Calculations on Ti4AlGaO2 (titanium aluminum gallium oxide) [P-3m1] (2/2 superlattice) with SevenNet-0 (machine-learned potential) yield an energy of formation of -1.40 eV/atom.
With r²SCAN, we obtain for LaCoGa2Bi intermetallic [P4/mmm] an elastic constant C33 of 118.5 GPa, an elastic constant C44 of 21.18 GPa, a Poisson's ratio (Hill average) of 0.316, a longitudinal speed of sound in a polycrystal of 3.749 km/s, a transverse speed of sound in a polycrystal of 1.944 km/s and an elastic Debye temperature of 229.0 K.